DFT results

SiH<sub>4</sub>* → SiH<sub>3</sub>* + H* on Ni/Si-terminated NiSi(111) with 1.3 iPr-amd per nm², 1.54 nm² cell, iPr-amd: N,N'-diisopropylacetamidinate
functional: r2SCAN+rVV10//rev-vdW-DF2
remark: the same calculation in rev-vdW-DF2 missed its lab check on clean surfaces' barriers; any barrier to entering the layer is left out; no saddle was found on the path; the top lies below the separated reactants or products
energy of the proposed path's top relative to the gas-phase reactant: -0.52 eV

a-In-Ga-O (cation ratio In:Ga = 1:2), O atom (bonded to 2 In and 1 Ga; 3.31 Å from the defect) at an O vacancy holding one H (charge -1; as H on metal; the missing O was bonded to 2 In and 1 Ga; nearest metals In at 1.9 Å, In at 1.9 Å, Ga at 1.9 Å, In at 3.3 Å and Ga at 3.5 Å)
functional: HSE06 on r2SCAN geometries
remark: such values missed their lab check; a learned potential made the glass; metals trap two of the electrons, and in HSE06 such forms are almost never as stable as charge +1
quadrupole coupling C_Q of ¹⁷O: 6.18 MHz

SiH<sub>3</sub>N(CH<sub>3</sub>)<sub>2</sub>* → N(CH<sub>3</sub>)<sub>2</sub>* + SiH<sub>3</sub>* on silicon-terminated C54-TiSi<sub>2</sub>(111) with 8.8 preadsorbed Br/nm², A = 1.36 nm²
functional: r2SCAN+rVV10//rev-vdW-DF2
remark: the same calculation in rev-vdW-DF2 missed its lab check on clean surfaces' barriers; the surface itself rearranges; an adsorbed state may be short-lived; it may split as it lands; the layer has a lower arrangement that the search missed; the layer rearranges into a higher form than its reference, and a lower one may exist; the search may have missed a lower arrangement of the layer; may include a further rebuilding of the surface; the layer is metastable; only an estimate, as no saddle converged
activation barrier from the adsorbed reactant: 2.13 eV

extra H atom at an interstitial site near the amorphous La<sub>2</sub>O<sub>3</sub>/amorphous HfO<sub>2</sub> interface, 3.8 Å inside a-HfO<sub>2</sub> from interface 1, coordinated by 1 O (q = +1) or by 2 Hf and 2 La (q = -1)
functional: HISS
remark: one site in one model; a metastable level in HSE06; its depth differs with its charge; the same calculation in HSE06 missed its lab check
transition level above valence band of amorphous La2O3 (0/-1): 1.44 eV

amorphous InGaZnO<sub>4</sub> with 6.9 OH/nm², band of the C-C stretch of CH3 bonded to C (mixed with the rock of CH3 bonded to C; the 2nd highest in wavenumber of 4 such; one mode per cell) at the reacting site before the step O-SiH2(NHtBu)* + H2O → O-SiH2(OH)* + tBuNH2 (earlier: SiH2(NHtBu)2 binds at O-H and loses NHtBu as tBuNH2), simulation cell of 1.2 nm²
functional: GGA-PBEsol
remark: one small patch, and a learned potential made the glass
mean length of the stretching bonds: 1.529 Å

clean Si(111)-2×2 with adatoms, band of the symmetric Si-Cl stretch of Cl bonded to Si (mixed with the Si-Si stretch of SiH bonded to two Cl and Si; one mode per cell) at the reacting site after the step SiH2Cl2(g) → SiHCl2* + H* (at an adatom and the nearest rest atom (bare Si and bare Si)), 1.5 nm² cell
functional: GGA-PBEsol
remark: not checked against measurements; the product may have lower forms; rough, from few k-points
infrared intensity (per cell, summed over both in-plane directions): 28 km/mol

As_2O≡Ga• centre near the interface of Al<sub>2</sub>O<sub>3</sub> on cation-terminated In<sub>0.5</sub>Ga<sub>0.5</sub>As(001), 0.5 Å into the In0.5Ga0.5As from interface 1, the upper cation-terminated (001) face of In0.5Ga0.5As against Al2O3, total charge 0, reaction: among the atoms of Ga• + HCl, a step that breaks As-In, In-O, O-Al and Cl-H and forms In-O, In-Cl, Ga-H and Al-O
functional: HSE
remark: one path at one site in one model; a more direct path may be much lower; not checked against measurements
energy of the transition state relative to the neutral dangling bond alone and HCl in the gas: 0.47 eV

GaN:F (P63mc, [F] = 2.7×10²¹ cm⁻³, 6.25% of N sites), periodic array of neutral dopants, undoped r2SCAN lattice, site symmetry m, no SOC
functional: HSE06 on r2SCAN geometries
remark: not checked against measurements; another form is close in energy, and other methods may prefer it
calculated gap between the doped cell's filled and empty bands (at the sampled k-points): 1.775 eV